First-principles data

AgAlSiS4 [Pc]
functional: GGA-PBE
atomic volume: 22.5 Å³/atom